Computed values

According to HSE06, monoclinic Ca2 K3 O6 Rh1 (space group C2/m, monoclinic) has a calculated band gap of 1.69 eV.

At the r2SCAN+rVV10 level, K5NaO2Br2 (space group Amm2) shows a calculated band gap of 1.62 eV.